Calculated properties

Crystal & Symmetry & Case & Functional & Remark & Defect formation energy [eV] \\
\hline
SnSi$_{6}$ & C2/m, No. 12 & neutral Si-site vacancy (site 5 of 6), 42-site supercell, μ_Si at the Si-rich limit & r2SCAN+SOC & doubtful: it includes the strain energy of another functional's geometry & 3.65 \\
TaMoCuAl$_{8}$ & Cm, No. 8 & neutral Al-site vacancy (next to 8 Al, 2 Mo and 2 Ta), 33-atom supercell, referenced to the pure elements & r2SCAN & - & 2.06 \\